Simulation summary

GGA-PBEsol run on Ca3Mg2Li2P4 [P-3m1] finished: volume = 19.8 Å³ per atom
mTASK run on La2Ni2O7 (lanthanum nickel oxide) [Fd-3m] finished: computed smallest direct gap = 0.683 eV